SnAlSbO6 (#163), substitutional niobium on the tin site / DD-RSH-CAM (remark: further charges may be stable) / (+/0) charge transition level below the CBM 0.76 eV
t-ZrO2, substitutional cobalt on the zirconium site / r2SCAN with HSE06 band edges (remark: further charges may be stable; this method failed its lab check on such levels) / (2−/3−) charge transition level below the CBM 0.03 eV